{"compound": "CuAl2", "space_group": "I4/mcm", "system": "dissolved Re, rich limits set by the pure elements or spontaneous vacancies, ignoring other compounds", "method": "PBEsol on r²SCAN geometries", "remark": "the same calculation in r2SCAN missed its lab check", "equilibrium activation energy for diffusion by the Al vacancy mechanism, relative to its most stable site (Cu-rich limit) [eV]": 2.59, "Al-rich equilibrium activation enthalpy of diffusion via V_Al, with its most stable site as the zero of energy [eV]": 3.64}
{"compound": "NH-terminated TiN(111) with NH at every N site of the next layer", "system": "reaction N-Ti(NEtMe)3* + NH3 → N-Ti(NH2)(NEtMe)2* + HNEtMe (co-reactant's ligand exchange; following N-H* + Ti(NEtMe)4 → N-Ti(NEtMe)3* + HNEtMe; the grafted Ti is bonded to one N of the surface), A = 0.93 nm² per surface cell", "method": "transition-state theory on r²SCAN+rVV10", "remark": "this method missed its lab check on barriers; a lower path may exist", "log10 of the surface reaction rate constant in s⁻¹, starting from the adsorbed state, at 300 °C": -4.2, "log10 of the surface reaction rate constant in s⁻¹, starting from the adsorbed state, at 400 °C": -1.9}